Simulation summary

We ran LAK with a full core hole on r²SCAN geometries on a random O atom in amorphous InGaZnO4 generated with a cooling rate of 270 K/ps (pristine) (remark: such values missed their lab check; a learned potential made the glass) and found that its onset energy of oxygen K-shell absorption (0.25 Mb crossing, 1 eV spectral broadening, calibrated with the measured ZnO peak, average of the 8 atoms with bonds to 2 In and 1 Ga) is 531.73 eV, its mean O K-edge absorption onset over the 3 sites bonded to 2 In, 1 Ga and 1 Zn (cross-section threshold 0.25 Mb, 1 eV broadening, calibrated to the measured ZnO peak) is 532.18 eV, its onset energy of oxygen K-shell absorption (0.25 Mb crossing, 1 eV spectral broadening, calibrated with the measured ZnO peak, average of the 3 atoms with bonds to 2 In and 2 Zn) is 531.87 eV, its onset energy of oxygen K-shell absorption (0.25 Mb crossing, 1 eV spectral broadening, calibrated with the measured ZnO peak, average of the 5 atoms with bonds to 3 In and 1 Zn) is 531.74 eV, its onset energy of oxygen K-shell absorption (0.25 Mb crossing, 1 eV spectral broadening, calibrated with the measured ZnO peak, average of the 5 atoms with bonds to 1 In and 2 Ga) is 532.38 eV and its mean O K-edge absorption onset over the 6 sites bonded to 1 In, 1 Ga and 1 Zn (cross-section threshold 0.25 Mb, 1 eV broadening, calibrated to the measured ZnO peak) is 531.90 eV. When an O atom (neighbours Ga at 1.80 Å (which has 6 O), Ga at 1.82 Å (4 O)) in a-In-Ga-O (cation ratio In:Ga = 1:5) (undefected host, quenched structure no. 5, broadening width 1 eV, energies corrected to reproduce the experimental peak in ZnO) is calculated with r²SCAN with half a core hole (remark: such values missed their lab check; a learned potential made the glass), the O K-edge XANES onset energy at σ = 0.25 Mb is 532.06 eV, the O K-edge XAS centroid (528–548 eV) is 538.98 eV, the E_peak (O K-edge XAS, peak 1 of 4) is 534.4 eV, the O K-edge NEXAFS peak energy (2nd peak out of 4) is 537.7 eV, the position of the 3rd of 4 oxygen K-edge X-ray absorption peaks is 541.5 eV and the position of the 4th of 4 absorption peaks at the O K edge is 547.2 eV. We ran LAK with a full core hole on r²SCAN geometries on the mean spectrum of 8 random O atoms in amorphous In-Ga-Zn oxide (In:Ga:Zn = 2:1:3) (defect-free, quenched sample 6, 1 eV broadening, energy scale calibrated to ZnO's measured peak) (remark: such values missed their lab check; a learned potential made the glass) and found that its O K-edge XANES onset energy at σ = 0.25 Mb is 531.81 eV, its O K-edge XAS centroid (528–548 eV) is 538.37 eV, its E_peak (O K-edge XAS, peak 1 of 2) is 534.1 eV and its O K-edge NEXAFS peak energy (2nd peak out of 2) is 538.2 eV. We ran r²SCAN with a full core hole on an O atom (neighbours Ga at 1.98 Å (which has 5 O), In at 2.03 Å (4 O), In at 2.16 Å (5 O); 2.78 Å from the defect) at an O vacancy (charge +2; the missing O was bonded to 1 In and 2 Ga; nearest metals In at 2.4 Å, Ga at 2.9 Å, In at 3.3 Å, Ga at 3.4 Å and Ga at 3.5 Å) in a-In-Ga-O (cation ratio In:Ga = 1:1) (broadening = 1 eV, energy calibrated to expt. ZnO peak) (remark: such values missed their lab check; a learned potential made the glass; includes a lasting rearrangement of the glass) and found that its O K-edge XANES onset energy at σ = 0.25 Mb is 530.46 eV, its O K-edge XAS centroid (528–548 eV) is 538.41 eV, its E_peak (O K-edge XAS, peak 1 of 2) is 534.8 eV and its O K-edge NEXAFS peak energy (2nd peak out of 2) is 541.5 eV. When an O atom (neighbours Ga at 1.91 Å (which has 5 O), Ga at 1.97 Å (6 O), Ga at 2.02 Å (5 O), Zn at 2.17 Å (5 O)) in amorphous In-Ga-Zn oxide (In:Ga:Zn = 1:4:1) (defect-free, quenched sample 7, 1 eV broadening, energy scale calibrated to ZnO's measured peak) is calculated with r²SCAN with a full core hole (remark: such values missed their lab check; a learned potential made the glass), the O K-edge XANES onset energy at σ = 0.25 Mb is 532.49 eV, the O K-edge XAS centroid (528–548 eV) is 538.99 eV, the E_peak (O K-edge XAS, peak 1 of 2) is 535.3 eV and the O K-edge NEXAFS peak energy (2nd peak out of 2) is 540.3 eV. We ran r²SCAN with a full core hole on an O atom (neighbours Ga at 1.89 Å (which has 3 O), Zn at 1.93 Å (4 O), In at 2.11 Å (5 O); 3.18 Å from the defect) at an O vacancy (charge 0; the missing O was bonded to 2 In, 1 Ga and 1 Zn; nearest metals Zn at 1.7 Å, Ga at 1.7 Å, In at 2.6 Å, In at 3.0 Å and In at 3.7 Å) in amorphous In-Ga-Zn-O (In:Ga:Zn = 3:2:1) (broadening = 1 eV, energy calibrated to expt. ZnO peak) (remark: such values missed their lab check; a learned potential made the glass) and found that its O K-edge XANES onset energy at σ = 0.25 Mb is 531.05 eV, its O K-edge XAS centroid (528–548 eV) is 538.62 eV, its E_peak (O K-edge XAS, peak 1 of 5) is 533.1 eV, its O K-edge NEXAFS peak energy (2nd peak out of 5) is 535.3 eV, its position of the 3rd of 5 oxygen K-edge X-ray absorption peaks is 537.6 eV and its position of the 4th of 5 absorption peaks at the O K edge is 539.1 eV. We ran r²SCAN with half a core hole on an O atom (neighbours Ga at 1.86 Å (which has 4 O), Ga at 1.90 Å (5 O), In at 2.07 Å (5 O); 3.8 Å from the defect) at an O vacancy (charge 0; the missing O was bonded to 1 In and 2 Ga; nearest metals Ga at 1.7 Å, In at 1.8 Å, Ga at 2.4 Å, Ga at 3.4 Å and Ga at 3.4 Å) in a-In-Ga-O (cation ratio In:Ga = 1:2) (broadening = 1 eV, energy calibrated to expt. ZnO peak) (remark: such values missed their lab check; a learned potential made the glass; it may ionize in a larger cell) and found that its O K-edge XANES onset energy at σ = 0.25 Mb is 532.63 eV, its O K-edge XAS centroid (528–548 eV) is 539.27 eV and its photon energy at the only peak of the oxygen K-edge X-ray absorption spectrum is 537.4 eV. When an O atom (neighbours Ga at 1.99 Å (which has 4 O), In at 2.16 Å (5 O), In at 2.20 Å (5 O), In at 2.28 Å (4 O); 3.99 Å from the defect) at an O vacancy (charge 0; the missing O was bonded to 3 In; nearest metals In at 1.7 Å, In at 2.0 Å, In at 2.2 Å, In at 3.2 Å and In at 3.3 Å) in a-In-Ga-O (cation ratio In:Ga = 2:1) (broadening = 1 eV, energy calibrated to expt. ZnO peak) is calculated with LAK with a full core hole on r²SCAN geometries (remark: such values missed their lab check; a learned potential made the glass), the O K-edge XANES onset energy at σ = 0.25 Mb is 531.71 eV, the O K-edge XAS centroid (528–548 eV) is 538.11 eV, the E_peak (O K-edge XAS, peak 1 of 2) is 533.9 eV and the O K-edge NEXAFS peak energy (2nd peak out of 2) is 540.4 eV. When an O atom (neighbours Ga at 1.83 Å (which has 5 O), Zn at 1.84 Å (4 O), Zn at 1.97 Å (4 O)) in amorphous Ga-Zn oxide (Ga:Zn = 2:1) (defect-free, quenched sample 8, rearranged to a lower form, 1 eV broadening, energy scale calibrated to ZnO's measured peak) is calculated with r²SCAN with a full core hole (remark: such values missed their lab check; a learned potential made the glass), the O K-edge XANES onset energy at σ = 0.25 Mb is 532.12 eV, the O K-edge XAS centroid (528–548 eV) is 538.93 eV, the E_peak (O K-edge XAS, peak 1 of 3) is 534.6 eV, the O K-edge NEXAFS peak energy (2nd peak out of 3) is 536.1 eV and the position of the 3rd of 3 oxygen K-edge X-ray absorption peaks is 544.8 eV. When an O atom (neighbours Ga at 1.83 Å (which has 4 O), Ga at 1.94 Å (5 O), Ga at 2.00 Å (5 O)) in amorphous Ga-Zn oxide (Ga:Zn = 1:1) (defect-free, quenched sample 1, 1 eV broadening, energy scale calibrated to ZnO's measured peak) is calculated with r²SCAN with a full core hole (remark: such values missed their lab check; a learned potential made the glass), the O K-edge XANES onset energy at σ = 0.25 Mb is 532.46 eV, the O K-edge XAS centroid (528–548 eV) is 539.11 eV, the E_peak (O K-edge XAS, peak 1 of 3) is 534.1 eV, the O K-edge NEXAFS peak energy (2nd peak out of 3) is 541.3 eV and the position of the 3rd of 3 oxygen K-edge X-ray absorption peaks is 546.9 eV.